DFT results

According to DFT (PBEsol), Au on the Ni site (next to 6 Al and 6 Ni) in Ni$_{5}$Al$_{3}$ (Cmmm, No. 65) (1 out of 20) has a substitution energy of 0.70 eV. According to DFT (PBEsol), CsLuTe$_{2}$ (P6$_{3}$/mmc, No. 194) has a lowest optical phonon at the zone centre (negative if imaginary) of 26.09 cm⁻¹. According to BLYP, a neutral vacant Al site in HAlSO$_{5}$ (C2/c, No. 15) (supercell of 32 atoms) has a net spin moment of the cell of 2.998 μB and a largest spin moment on one atom of 0.566 μB. At the DFT (PBEsol) level, P substituting for S in Ag2Al2STe3 (C2) (1 in 6) shows a substitution energy of 1.61 eV. At the hybrid DFT (HSE06) level, CaNi3PdGa6 (Amm2) shows a volume of 15.3 Å³/atom. According to DFT (PBEsol), a neutral Si-on-Ge antisite in Ti3TaGe2Si6 (C222) (24-atom cell, from the pure elements) has a defect formation energy of -0.31 eV. At the DFT (r2SCAN) level, PdB$_{11}$Si$_{4}$ (P1, No. 1) (middle pair) shows a shortest distance between the two Pd atoms of 2.735 Å. According to DFT (PBEsol), a (001) thin film of Ni$_{5}$SnAs$_{2}$ (slab thickness of about 11 Å, indexed in the ordered cell, As atoms nearest the surface replaced with Bi) has a mean distance to the nearest neighbour of 2.405 Å, a height between the outermost atoms of 11.03 Å and a distance from a replaced site to the nearest atom of the rest of the film of 2.675 Å. At the DFT-LDA level, Cd on the Pd site (next to 4 Hf and 8 Pd) in ScHfPd$_{6}$ (P4/mmm, No. 123) (1 out of 24) (remark: doubtful: the average over energy may be far from the value at the Fermi level itself, and can even change the other way) shows a density of states within about 0.4 eV of the Fermi level of 0.164 states/eV per atom. At the PET-OMAD-S (machine-learned potential) level, HfZrPt$_{2}$GaBi (I$\bar{4}$, No. 82) shows a shear modulus (Hill average) of 59.38 GPa, a Young's modulus (Hill average) of 155.7 GPa, a highest zone-centre vibration of the computed cell of 225.0 cm⁻¹, an energy of mixing from Zr2Pt2GaBi and Hf2Pt2GaBi in the I-42d structure of -0.365 meV/atom, a Poisson's ratio (Hill average) of 0.311 and a longitudinal speed of sound in a polycrystal of 4.161 km/s. According to DFT (r2SCAN), CaWO4 (P2/c) has a calculated band gap of 3.80 eV. At the DFT (PBEsol) level, P on the Se site (site 4 of 4) in a sheet of Zr$_{3}$TaSe$_{8}$ (6.25% P-doped) shows a work function of 5.17 eV. At the DFT (r2SCAN) level, a neutral B-on-Al antisite defect in AlBNP (Pmc2$_{1}$, No. 26) (64-atom supercell, referenced to the pure elements) shows a defect formation energy of 1.99 eV. According to r²SCAN+SOC, Ti substituting for Zr (13-fold site) in Zr6FeSb2 (P-62m) (2.78% Ti) has a density of states within about 0.4 eV of the Fermi level of 0.910 states/eV per atom. According to hybrid DFT (HSE06), Ga on the Cu site (site 1 of 2) in CZTS (I$\bar{4}$, No. 82) (1 out of 10) (remark: doubtful: it includes the strain energy of another functional's geometry) has a substitution energy of 1.98 eV. At the DFT (r2SCAN) level, the (100) face of BaIr$_{2}$Sn$_{2}$ (P4/nmm, No. 129) (9.1 Å thick film) shows a mean distance to the nearest neighbour of 2.747 Å, a distance between the film's outermost nuclei of 7.278 Å and a shortest distance between two atoms of 2.581 Å. According to DFT (r2SCAN), the (100) face of Fe$_{4}$CoPt$_{3}$ (I4/mmm, No. 139) (9.4 Å thick film) has a surface energy of 2.32 J/m2. At the DFT (PBEsol) level, a neutral vacant B site (site 2 of 3) in URuB$_{4}$ (Cmmm, No. 65) (supercell of 24 atoms) shows a density of states within about 0.4 eV of the Fermi level of 0.932 states/eV per atom, a spin polarisation near the Fermi level of 23.36 %, a net spin moment of the cell of 2.759 μB and a largest spin moment on one atom of 0.581 μB. According to DFT (PBEsol), Zn on the Co site in CoNiCu$_{2}$ (P$\bar{6}$m2, No. 187) (25% Zn-doped) has a density of states within about 0.4 eV of the Fermi level of 0.960 states/eV per atom, a spin polarisation near the Fermi level of -32.58 %, a net spin moment of the cell of 5.17 μB and a largest spin moment on one atom of 1.649 μB. According to hybrid DFT (HSE06), a neutral Cu interstitial in GaBAs2 (Fmm2) (32-atom cell, from the pure elements) (remark: doubtful: it includes the strain energy of another functional's geometry) has a defect formation energy of 2.64 eV. According to hybrid DFT (HSE06), CsTiSe$_{2}$ (C2/c, No. 15) has a net moment of 0.25 μB/atom. At the DFT (PBEsol) level, a neutral He interstitial in MgTe (Imm2) (under +0.5% of biaxial strain in the (110) plane, 32-atom cell) shows a largest shift of a host atom of 0.034 Å. At the HSEsol level, the (0001) face of ordered W$_{0.5}$Mo$_{0.5}$Ru$_{3}$ (P$\bar{3}$m1, No. 164) (8.6 Å thick film) shows a density of states within about 0.2 eV of the Fermi level of 0.756 states/eV per atom. At the hybrid DFT (HSE06) level, a neutral vacant Nb site in Rb$_{3}$NbSeTe$_{3}$ (R3m, No. 160) (supercell of 32 atoms) shows a calculated widest gap near the Fermi level of 0.934 eV, a calculated gap between filled and empty levels of 0.934 eV, a net spin moment of the cell of 1 μB and a largest spin moment on one atom of 0.161 μB.